We ran r²SCAN on Ga-site Re in AlGa7As8 (F-43m, cubic) (an ordered alloy, on the 4a site with 4 As neighbours at a mean 2.46 Å) and found that its shortest Re–As bond length, q = +2 is 2.39 Å, its Re dopant offset from the lattice site at q = +2 is 0.05 Å, its shortest Re–As bond length, q = +1 is 2.41 Å, its Re dopant offset from the lattice site at q = +1 is 0.04 Å, its shortest Re–As bond length, q = 0 is 2.40 Å and its Re dopant offset from the lattice site at q = 0 is 0.02 Å.